{"compound": "gas-phase reaction MoF6 + Si(NH2)(OSiH3)3 → Mo(NH2)F5 + SiF(OSiH3)3", "system": "second reactant: a molecular model of an amino group on oxide; surface modeled: silicon oxynitride", "method": "PW6B95-D3(BJ)//ωB97X-D3(BJ)", "remark": "not checked against measurements", "heat of reaction ΔH at 298 K [kJ mol⁻¹]": -63.0}
{"compound": "the gas-phase reaction WCl5 + SiH(OSiH3)3 → WHCl4 + SiCl(OSiH3)3", "system": "second reactant: a molecular model of a hydride; surface modeled: silica", "method": "r2SCAN-D4//ωB97X-D3(BJ)", "remark": "not checked against measurements; strong spin-orbit coupling is left out", "heat of reaction ΔH at 298 K [kJ mol⁻¹]": -15.1}